K6Ni5F24 (space group R-3m) / r2SCAN+U / mass density: 3.36 g cm⁻³ / energy above the convex hull of competing phases: 76 meV per atom
RbCuMnTe₂ (space group I4̄m2) / r2SCAN+rVV10 / formation energy from the elements: -0.73 eV/atom
Li₃V₂O₅ (space group C2/m) / r2SCAN+U / calculated direct gap E_g^dir: 0.89 eV
chalcopyrite CaGeN₂ / DD-r2SCANH with spin-orbit coupling / DD-r²SCANH E_g(min. direct) − E_g(fundamental): 0.00 eV
Pb₂TeO₂F₄ (space group C2/m) / HSE06 / calculated direct gap E_g^dir: 3.96 eV
calcium ferrite (CaFe₂O₄) (space group Cmcm) / r2SCAN+U / V/N: 10.7 Å³/atom
FeVO₃ (space group R3̄) / r2SCAN+rVV10 / mean discharge potential against lithium with a lower cut-off of 0.05 V: 1.18 V / specific capacity Q for Li at potentials ≥ 0.05 V: 1039 mAh/g / volumetric change when discharged against lithium to a 0.05 V cut-off: 94 %
LaPaN₃ (space group C2/m) / r2SCAN / magnetic moment per atom: 0.00 μB/atom